Computed values

Compound  Symmetry  Case  Theory  Remark  Substitution energy [eV]
Cd3ZnS2Se2  Cmm2  As substituting for Se, 1 in 8  optPBE-vdW  doubtful: it includes the strain energy of another functional's geometry  2.06
wurtzite-stannite ZnAg2GeS4  -  Cd_Zn, 1 in 4  r2SCAN+SOC  doubtful: it includes the strain energy of another functional's geometry  0.27
La<sub>2</sub>CrAl<sub>3</sub>  No. 194  Mn<sub>Cr</sub>, 1 in 6  r2SCAN  -  -0.39
Cd3Zn3S5Se  P1  Al substituting for Zn (site 1 of 3), 1 in 6  PBEsol  -  0.65
TiV<sub>4</sub>W  No. 216  Nb<sub>W</sub>, 1 in 4  r2SCAN  -  0.31
ordered GaAs<sub>0.5</sub>Sb<sub>0.5</sub>  No. 8  Al<sub>Ga</sub> (site 4 of 8), 1 in 24  r2SCAN  -  -0.09
ordered K<sub>1.5</sub>Na<sub>1.5</sub>Bi  No. 156  Cs<sub>K</sub> (next to 4 Bi, 1 K and 6 Na), 1 in 12  PET-OMAD-S (machine-learned potential)  -  0.25
BC8 elemental silicon  -  Ir<sub>Si</sub>, 1 in 64  HSE06  doubtful: it includes the strain energy of another functional's geometry  -0.37
LaPtSi<sub>2</sub>  No. 15  Ga<sub>Si</sub> (3-fold site), 1 in 16  PET-OMat-S (machine-learned potential)  -  0.20
Zr<sub>5</sub>Te<sub>6</sub>  No. 164  Pb<sub>Zr</sub> (site 4 of 4), 1 in 15  HSE06  doubtful: it includes the strain energy of another functional's geometry  2.71
2H-niobium(IV) selenide  -  Cr<sub>Nb</sub>, 1 in 8  HSE06  doubtful: it includes the strain energy of another functional's geometry  0.58
Ba<sub>4</sub>IrO<sub>6</sub>  No. 167  Sb<sub>Ir</sub>, 1 in 4  SOGGA11  doubtful: it includes the strain energy of another functional's geometry  -3.29
MnAl6  Cmcm  Pt substituting for Mn, 1 in 6  TPSS  doubtful: it includes the strain energy of another functional's geometry  -1.01
Cu<sub>2</sub>ZnSnS<sub>3</sub>Se  No. 1  As<sub>S</sub> (site 2 of 3), 1 in 12  HSE06  -  1.81
Ga4Al2N3P3  P2  Si substituting for Al (site 1 of 2), 1 in 8  HSE06  -  0.98
Ca2Ir4NiP3  P-4m2  Mn substituting for Ir (site 3 of 3), 1 in 12  MACE-MPA-0 (machine-learned potential)  -  0.47
V<sub>5</sub>BGe<sub>3</sub>  No. 193  Ga<sub>B</sub>, 1 in 4  OFR2  doubtful: it includes the strain energy of another functional's geometry  1.99
stannite CZGeSe  -  Ti<sub>Cu</sub>, 1 in 8  r2SCAN  -  -0.41
Pd5In  R32  Au substituting for Pd (next to 2 In and 10 Pd), 1 in 20  r2SCAN  -  -0.04
Sc<sub>7</sub>Cl<sub>12</sub>  No. 148  In<sub>Sc</sub> (6-fold site), 1 in 14  r2SCAN  -  2.17
Hg10SSeTe8  P1  Sb substituting for Te (site 7 of 8), 1 in 16  r2SCAN  -  0.90
HfV<sub>3</sub>In<sub>2</sub>C<sub>2</sub>  No. 156  Ti<sub>V</sub> (site 3 of 3), 1 in 12  PET-MAD-S 1.6 (machine-learned potential)  -  -0.81
V4Rh4Co  I4/mmm  Pd substituting for Rh, 1 in 12  HSE06  -  0.68
NbMo<sub>2</sub>ReTe<sub>8</sub>  No. 25  Se<sub>Te</sub> (site 4 of 4), 1 in 32  r2SCAN+rVV10  -  -0.57